Computed values

crystal  case  method  remark  result
reaction CNH2* → NH2* + C* on Ni/Si-terminated NiSi(010) (axes b < a < c)  -  harmonic transition-state theory on RPBE//rev-vdW-DF2  -  log10(k<sub>1</sub>/s⁻¹), forward step, T = 200 °C 3.5; log10(k<sub>1</sub>/s⁻¹), forward step, T = 300 °C 5.2; log10(k<sub>1</sub>/s⁻¹), forward step, T = 400 °C 6.5; log10 k<sub>b</sub> (s⁻¹ per site, unit coverages) at 300 °C 2.5
bare TiN(100)  reaction RuO4 → RuO3* + O* at a full inhibitor layer of ethanethiol (bound by EtSH → C2H5S* + ½ H2; 5.0 per nm²), 1.78 nm² cell  r2SCAN+rVV10  not checked against measurements; from a constrained structure, not a true saddle; other bonds change too; the inhibitors move aside, over an unknown barrier  transition-state energy referenced to the reactants at infinite separation -5.18 eV; shift of the transition-state energy by the inhibitor, inhibited less uninhibited surface, each at its best site 1.80 eV
dissociative ionization of gaseous SnI<sub>2</sub> into SnI + I⁺ + 2 e⁻ by electron impact  -  CCSD(T)//ωB97X-D3(BJ)  not checked against measurements  thermochemical onset at 0 K 12.82 eV
clean (110) facet of W  reaction [C5H14NSi]* + Zr(NMe2)4 → NMe2* + [C5H14NSi]Zr(NMe2)3* (Zr(NMe2)4 = tetrakis(dimethylamido)zirconium) at a full inhibitor layer of (dimethylamino)trimethylsilane (bound by SiMe3(NMe2) → SiC5H14N* + ½ H2; 2.0 per nm²), slab cell with a surface area of 1.48 nm²  rev-vdW-DF2//r2SCAN+rVV10  not checked against measurements  transition-state energy referenced to the reactants at infinite separation 1.68 eV; activation barrier relative to the adsorbed state 2.25 eV; final-state energy with products adsorbed, relative to reactants at infinite separation 0.33 eV
MoI<sub>3</sub>(ads) → MoI<sub>2</sub>(ads) + I(ads) on the Mo(110) surface  -  harmonic transition-state theory on r2SCAN+rVV10//rev-vdW-DF2  the same calculation in rev-vdW-DF2 missed its lab check on barriers; a bond is so stretched that an adsorbate may be little more than its pieces; the barrier may be too low, as DFT didn't follow the whole path  log10(k<sub>1</sub>/s⁻¹), forward step, T = 200 °C 10.8; log10(k<sub>1</sub>/s⁻¹), forward step, T = 300 °C 11.1; log10(k<sub>1</sub>/s⁻¹), forward step, T = 400 °C 11.3; log10 k<sub>b</sub> (s⁻¹ per site, unit coverages) at 300 °C 8.2
H<sub>2</sub>/Rh(211) adsorption system  -  detailed balance with unit sticking on RPBE//rev-vdW-DF2  the same calculation in rev-vdW-DF2 missed its lab check on binding energies  common logarithm of the desorption rate coefficient k<sub>des</sub> in s⁻¹ at 200 °C 10.5; common logarithm of the desorption rate coefficient k<sub>des</sub> in s⁻¹ at 300 °C 11.1; common logarithm of the desorption rate coefficient k<sub>des</sub> in s⁻¹ at 400 °C 11.5
α-cristobalite SiO2(101) with 4.9 single silanols per nm²  reaction O-Hf(NEtMe)3* + H → O-Hf(NEtMe)2(NMeCHMe)* + H2 (hydrogen abstraction by a radical; following O-H* + Hf(NEtMe)4 → O-Hf(NEtMe)3* + HNEtMe; the grafted Hf is bonded to one O and one OH of the surface), 1.63 nm² cell  r2SCAN+rVV10  not checked against measurements  adsorption energy before reaction, E(adsorbed) − E(separated) -0.10 eV; overall reaction energy, from separated reactants to separated products -0.62 eV; energy change from the separated reactants to the separated products, at the energetically preferred site found -0.75 eV; reaction energy from separated reactants to adsorbed products, before desorption -0.67 eV; energy cost of desorbing the gaseous product from the surface 0.05 eV
hydrogen interstitial (H_i) in a-In-Ga-Zn-O with In:Ga:Zn = 2:1:2  charge +1, H bonded to an O whose In neighbours lie at 2.07 and 2.17 Å, next O at 1.86 Å from the H  r2SCAN meta-GGA  a learned potential made the glass; this method's wavenumbers just missed their lab check  calculated harmonic O-H stretch frequency 3439 cm-1; R_O-H 0.979 Å; q<sub>Bader</sub>(H) 0.60 e
gaseous ethylmethylamine (HNEtMe)  C atom (bonded to 3 H and C), isolated molecule  PBEsol ΔSCF on r2SCAN+rVV10 geometries  -  C 1s BE (vs. E<sub>vac</sub>, one-point calibration to experiment) 290.62 eV; XPS chemical shift of C 1s vs. C bonded to 4 H in CH<sub>4</sub>(g) -0.22 eV
fluorinated monoclinic HfO2(-111), with 18.3 F per nm²  surface F atom (bonded to Hf, and to Hf of the adsorbate; 0.5 Å below the adsorbate-free surface's top heavy atom; one of 3 alike) beside reacted HfI4 (split into HfI3 (on F) and I (on Hf)), coverage 0.76 per nm²  HSE06 ΔSCF on r2SCAN+rVV10 geometries  its lab check passed, but had no case like this; the surface is metastable, as it has a lower form; other products may be lower  binding energy E<sub>b</sub> of the fluorine 1s level with respect to the vacuum level of the surface without adsorbates (calibrated to one measured line) 691.94 eV
HfO<sub>2</sub> on (0001) GaN  O atom (bonded to 1 Ga at 1.90 Å and 3 Hf at 2.10 to 2.49 Å; 0.9 Å into the amorphous HfO2 from the interface at the Ga face (0001) of GaN) in a stack  PBEsol ΔSCF on HSE06 geometries  atoms' shifts narrowly missed their lab check; one small model of the interface  O 1s core-electron binding energy shift (ΔCEBE), with the a-HfO<sub>2</sub> interior average set to zero 0.40 eV; initial-state O 1s CLS (vs. a-HfO<sub>2</sub> interior average) 0.50 eV; core-hole screening contribution to the O 1s shift with respect to the average line in the interior of the amorphous HfO<sub>2</sub> -0.10 eV
gaseous SiF(OMe)⁺  doublet, cation of: fluoro(methoxo)silicon  ωB97X-D3(BJ)  -  zero-point energy 1.235 eV; lowest harmonic vibrational wavenumber 61 cm-1; maximum harmonic vibrational wavenumber 3227 cm-1
the reaction TiCpCl3* → Ti(cyclo[CCHCHCHCH])Cl3* + H* on Si-terminated C54-TiSi2(111)  -  optB88-vdW//rev-vdW-DF2  this method puts whole depositions too far uphill  reaction energy with each species adsorbed separately -0.14 eV
electron-attachment-induced cleavage of vapor-phase CFI<sub>2</sub> into neutral CFI and the atomic iodine anion  -  B2GP-PLYP-D3(BJ)//ωB97X-D3(BJ)  not checked against measurements  thermochemical onset at 0 K -1.39 eV
Ir self-diffusion along the coincidence interface of Ir(111) with Si-terminated 3C-SiC(111)  matched at 4:3 surface cells, rotated by 30°, SiC strained by 1.9% and 1.9%  DFT (PBEsol)  the same calculation in r2SCAN missed its lab check; an idealized interface  vacancy migration barrier along [-101] (Ir vacancy) 2.45 eV; vacancy migration barrier along [1-21] (Ir vacancy) 2.45 eV; E<sub>m</sub> of the Ir self-interstitial along [-101] 1.26 eV; E<sub>m</sub> of the Ir self-interstitial along [1-21] 1.26 eV
dissociative ionization of gas-phase GeF<sub>2</sub>Cl by electron impact to give GeFCl⁺ + F + 2e⁻  -  ωB97M-V//ωB97X-D3(BJ)  not checked against measurements  thermochemical onset at 0 K 13.69 eV